Computed values

At the optB88-vdW on rev-vdW-DF2 geometries level, an ordered monolayer of the phosphonic acid C10H6F17O3P (R-PO(OH)2 → RPO3* + H2, R = 1H,1H,2H,2H-perfluorodecyl) on bare Cu(100) (3.16 molecules per nm², 1 per cell) (remark: not checked against measurements) shows a reaction energy per molecule relative to the uncoated surface and gas-phase molecules (negative = favorable) of -2.54 eV.

At the HSE06 level, a Si dangling bond backed by two Si and one Ge near the SiO₂/Si₀.₅Ge₀.₅(001) interface, with the Si₀.₅Ge₀.₅ strained to Si (0.8 Å into the Si0.5Ge0.5 from interface 2, total charge 0, reaction: Si• + H2 → Si-H + H) (remark: one path at one site in one model; the released atom ends up bonded, not free; this method missed its lab check) shows an initial-state energy, EIS, with the lone neutral dangling bond and H₂ in the gas phase as the energy zero of 0.31 eV, a relative energy of the transition state (zero: separated neutral dangling bond and H₂ gas molecule) of 1.36 eV and a reaction energy ΔEr with non-interacting reactants and non-interacting products of 1.16 eV.

According to rev-vdW-DF2 on r²SCAN+rVV10 geometries, one Cl2 molecule in hydrogenated amorphous silicon carbide (a-SiC:H, 42 at.% H, Si₄₀C₄₄H₆₀ cell) (remark: not checked against measurements; the glass is a bond-switching model; for the intact gas, which may also react with the glass) has an energy of solution at the energetically preferred site (w.r.t. the free gas, negative means bound, median of 3 model cells) of -0.25 eV.

At the PBEsol ΔSCF on r²SCAN+rVV10 geometries level, a surface O atom (bonded to H and 2 Hf; 0.3 Å below the adsorbate-free surface's top heavy atom) beside the adsorbed product of the step O-H* + RuCp2 → O-Ru(C5H5)* + CpH on OH-terminated m-HfO₂(1̄11) (terminal OH: 2.3 nm⁻², bridging OH: 2.3 nm⁻²) (0.76 nm⁻² coverage) (remark: its lab check passed, but had no case like this; the product may have lower forms) shows a BE(O 1s) relative to E_vac of the surface prior to adsorption (single-line experimental calibration) of 536.35 eV and an O 1s binding energy shift relative to the substrate peak of 1.00 eV.

According to HISS, Ir incorporated on the Si sublattice (Ir_Si) in α-quartz SiO₂ (P3₂21) (net magnetization 2 μB (q = +1), 3 μB (q = 0), metastable geometry for q = +1) (remark: such values missed their lab check) has a vertical PL energy, conduction band electron captured by the defect at q = +1 of 5.51 eV, a vertical optical transition energy for electron ionization at q = 0 of 8.15 eV, an Eem for hole capture at q = 0 (vertical, if radiative) of 0.82 eV and a vertical absorption energy for exciting a valence band electron to the defect at charge +1 of 3.46 eV.

At the optB88-vdW on rev-vdW-DF2 geometries level, an ordered monolayer of the sulfonic acid C12H26O3S (R-SO3H → RSO3* + ½ H2, R = dodecyl) on clean TiN(100) surface (remark: this kind of calculation missed its lab check) shows a grafting density giving the lowest per-molecule energy (of 3.2, 3.74 and 4.48) of 3.20 molecules/nm².

According to HSE06 on r²SCAN+rVV10 geometries, anatase TiO₂ co-doped with 4 Al and 4 Sb on Ti sites per 8 formula units (most favorable arrangement found, no external stress) (remark: the same calculation in r2SCAN+rVV10 missed its lab check; these methods wrongly put other TiO2 phases below rutile) has an E − E_rutile of 159.1 meV per formula unit.

According to r²SCAN + a Boltzmann size-effect model, CrB-type NbB (J ∥ [001] on (110), single crystal, Fuchs-Sondheimer-type diffuse surfaces with p = 0) (remark: not checked against measurements; its bulk resistivity comes from a calculation that missed its lab check) has a 295 K resistivity of a square nanowire, 5 nm × 5 nm cross-section of 33.6 micro-ohm cm, a 295 K resistivity of a square nanowire, 10 nm × 10 nm cross-section of 20.9 micro-ohm cm and a 295 K resistivity of a square nanowire, 20 nm × 20 nm cross-section of 14.4 micro-ohm cm.

At the r²SCAN+rVV10 level, a single CO molecule on suspended graphene with one H-terminated nanopore (one six-atom ring missing, one H on each of 6 rim atoms) (at the bottom of the physisorption potential well) shows a O-C bond length in the molecule of 1.134 Å, a maximum atomic displacement in the sheet of 0.19 Å and a total spin moment Ms of 0.00 μ_B.

At the rev-vdW-DF2 level, the reaction CH3C(C)CHC(CH3)CH2O* + O* → CH3C(C)CHC(CH3)CHO* + OH* on Ru(0001) (remark: this method missed its lab check) shows an Ea relative to separately adsorbed reactants of 1.76 eV.

According to B2GP-PLYP-D3(BJ)//ωB97X-D3(BJ), gaseous NFCl⁻ (triplet, in loosely held pieces, anion of: chlorofluoronitrogen) (remark: a ground state's spin is unsure) has an E(singlet) − E(triplet) of 0.22 eV.

According to HSE06, N substitutional at the S site of freestanding single-layer 1T-SnS₂ (remark: such values missed their lab check) has a (0/1−) acceptor level above the valence band of 1.57 eV, a (0/1−) acceptor level below the conduction band of 0.95 eV and an ε(0/-1) vs. vacuum of -5.87 eV.

According to r²SCAN molecular dynamics, one impact of a neutral 15 eV He atom on clean W(100) (incident along the normal, on a line that passes 1.81 Å from W at the top and 1.89 Å from W at the top, slab at 0 K) (remark: not checked against measurements; one trajectory, not a mean) has a relaxed depth of the He that stays (below the host's highest atom, negative above it) of 8.4 Å, a distance from the He that stays to the nearest W atom (after relaxing) of 1.85 Å and a number of the slab's bonds left broken (between the atoms that remain, after relaxing) of 0.00.

At the transition-state theory on ωB97M-V//r²SCAN+rVV10 level, the reaction O-H* + SiMe2(nOct)(NMe2) → O-SiMe2(nOct)* + HNMe2 (SiMe2(nOct)(NMe2) = (dimethylamino)dimethyl(octyl)silane) on non-crystalline Al₂O₃ with 7.2 surface OH groups per square nanometer (2.22 nm² slab cell, gas phase at 10 Pa) (remark: r2SCAN+rVV10 missed its lab check on sticking probabilities; a lower path may exist; crowded by its periodic images; one patch of a glass that a learned potential made; the slab has a lower form) shows a lg(r_net / s⁻¹) per site, competing pathways excluded, T = 150 °C of -2.9, a lg(r_net / s⁻¹) per site, competing pathways excluded, T = 250 °C of -1.0, a lg(r_net / s⁻¹) per site, competing pathways excluded, T = 350 °C of -1.7 and a lg(r_net / s⁻¹) per site, competing pathways excluded, T = 450 °C of -2.2.

According to RPBE-D3//r²SCAN+rVV10, COS adsorbed on Si(100)-(2×1), with one Cl on each dimer atom (coverage 0.85 per nm², intact) (remark: not checked against measurements) has an adsorption energy, negative when adsorption is favourable of -0.16 eV.

At the HISS level, Al_In with added H near the a-HfO₂/a-In₃GaZn₂O₈ interface (within non-crystalline In₃GaZn₂O₈, 1.5 Å from interface no. 1) (remark: one site in one model; shallow levels aren't counted; the passivant doesn't stay bonded at the defect; includes a wider rearrangement of the stack; its depth differs with its charge) shows a lowest-formation-energy charge state with the Fermi level at the valence band edge of amorphous In₃GaZn₂O₈ of 3 e and a charge state of lowest formation energy at the conduction band minimum of amorphous In₃GaZn₂O₈ of 1 e.

According to r²SCAN-D4//PBE0-D3(BJ), the gas-phase reaction MnCp(CO)3 → MnCp(CO)2 + CO (remark: this method missed its lab check; a ground state's spin is unsure) has a BDE_298 of 238.9 kJ mol⁻¹.

According to RPBE//r²SCAN+rVV10, the etch step (*Ge)2GeCl2 → the surface without it + GeCl2(g) (GeCl2 leaving; once the site has reacted with 1 HCl) on Ge(111), with one Cl on each top Ge atom (1.25 nm² cell) (remark: r2SCAN+rVV10 missed its lab check on desorption; includes the strain of a crowded layer) has a ΔE_rxn including desorption of the products of -0.92 eV and a ΔE_des of the gaseous product of -0.53 eV.

At the r²SCAN+rVV10 level, an N vacancy near the interface of h-BN on monolayer MoS2 (1.8 Å into the h-BN from interface 1, total charge +2, reaction: H in the N vacancy → the vacancy + H on a nearby anion) (remark: one path at one site in one model; more than one step, with one saddle converged; only H's modes are counted; not checked against measurements) shows a forward-barrier shift from zero-point motion with hydrogen of -0.084 eV, a ZPE correction to the forward barrier (D) of -0.060 eV, a zero-point shift of the backward barrier, protium of -0.189 eV, a ZPE correction to the reverse activation energy (D) of -0.134 eV, a zero-point vibrational energy (ZPVE) correction to the energy of reaction, with H of 0.105 eV and a zero-point energy correction to the reaction energy, with deuterium of 0.074 eV.

According to RPBE on r²SCAN geometries, Ge incorporated on the Al sublattice (Ge_Al) in cubic NiAl (Pm3̄m) (rich limits from the elemental reference phases or the onset of spontaneous vacancy formation, neglecting secondary compound phases) (remark: not checked against measurements) has an E_sol(Ge), Ni-rich, μ_Ge = E_bulk(Ge) of -0.21 eV and an E_sol(Ge), Al-rich, μ_Ge = E_bulk(Ge) of 0.84 eV.

At the PBEsol on HSE06 geometries level, Co on Si's site in 4H-SiC (P63mc) (4H polytype, charge -1, spin 2, on the hexagonal site of Si, about Cs symmetry, nucleus: C with 3 Si at 1.84 to 1.85 Å and 1 Co at 2.00 Å, 2.0 Å from the atom with the most spin) (remark: the ground state is unsure; not a gapped ground state in this method) shows an A_iso(¹³C) of 7.81 MHz, a ¹³C anisotropic hyperfine parameter b (A∥ = a + 2b) of 3.40 MHz and a local spin population from Voronoi analysis of 0.195 electrons.

According to r²SCAN with HSE06 band edges, the Ag interstitial (Agᵢ) in bixbyite Y₂O₃ (remark: a lower state may be missing; less sure for a partly filled d or f shell; the carriers may be the host's own; an unsure finite-size correction; a charge may not be stable; the host's gap may be too narrow) has a (3+/2+) triple donor level above the valence band of 0.62 eV and a (3+/2+) triple donor level below the conduction band of 5.04 eV.

According to r²SCAN+rVV10, the reaction SiMe2(C2H4CF3)(NMe2) → C7H15F3NSi* + H* (by C-H scission; SiMe2(C2H4CF3)(NMe2) = (dimethylamino)dimethyl(3,3,3-trifluoropropyl)silane) on bare Mo(110) (1.12 nm² cell) (remark: not checked against measurements) has an E(adsorbed products) − E(separated reactants) of -2.33 eV.

According to ωB97X-D3(BJ), gaseous WOI⁻ (triplet, anion of: iodooxotungsten) (remark: a ground state's spin is unsure) has a zero-point energy of 0.076 eV.